{"formula": "Si(100)-(2×1) surface with all dimers doubly occupied by H (one per dimer atom)", "case": "one impact of a neutral 25 eV Ar atom, incident along the normal, on a line that passes 0.35 Å from H 1.4 Å above the top and 0.28 Å from Si at the top, slab at 0 K, at the moment of the greatest force on the projectile", "xc": "r2SCAN+rVV10 on r2SCAN geometries", "remark": "not checked against measurements; one trajectory, not a mean", "E_pot relative to the resting slab plus the isolated projectile [eV]": 10.55}
{"formula": "adsorbate-free Pt(111)", "case": "one impact of a neutral 4 eV Xe atom, incident at 45° from the normal, on a line that passes 1.63 Å from Pt at the top and 1.95 Å from Pt at the top, slab at 0 K, at the moment of the greatest force on the projectile", "xc": "r2SCAN+rVV10 on r2SCAN geometries", "remark": "not checked against measurements; one trajectory, not a mean", "E_pot relative to the resting slab plus the isolated projectile [eV]": 1.32}
{"formula": "adsorbate-free W(100)", "case": "one impact of a neutral 15 eV He atom, incident along the normal, on a line that passes 0.70 Å from W at the top and 1.64 Å from W 1.5 Å below the top, slab at 0 K, at the moment of the greatest force on the projectile", "xc": "DFT (r2SCAN)", "remark": "not checked against measurements; one trajectory, not a mean", "E_pot relative to the resting slab plus the isolated projectile [eV]": 9.97}